As$_{3}$GeHf$_{4}$ (space group P$\bar{3}$m1)
functional: r²SCAN
Hf-5d N(E$_{F}$) per eV per Hf atom: 0.53
Ge-4s N(E$_{F}$) per eV per Ge atom: 0.004
Ge-4p N(E$_{F}$) per eV per Ge atom: 0.093
As-4s N(E$_{F}$) per eV per As atom: 0.005
As-4p N(E$_{F}$) per eV per As atom: 0.064

La$_{2}$NPdRu (space group P4/mmm)
functional: r²SCAN
ε$_{1}$ at 633 nm: -4.1
Im(ε) at 633 nm: 17